DFT results

Crystal; Symmetry; Case; Theory; Result; measured
B1 CaS; -; at a pressure of 2 GPa; PBEsol; "a-axis length 5.582 Å; density 2.755 g/cm3; average nearest-neighbour interatomic distance 2.791 Å; minimum distance from Ca to its nearest neighbors 2.791 Å; largest Ca–ligand distance in the first coordination shell 2.791 Å; relative volume variation -3.007 %"; "CaS (NaCl type, Fm-3m) at ambient pressure: a = 5.68 Å (298 K); CaS (rock salt, Fm-3m) at ambient pressure: density = 2.602 g/cm³ (298 K, X-ray density)"
K2Te; Fm-3m; -; PBEsol; "a-axis length 8.068 Å; density 2.603 g/cm3; average nearest-neighbour interatomic distance 3.494 Å"; a = 8.17 Å (cF12), density = 2.52 g/cm³ (fluorite, pycnometric)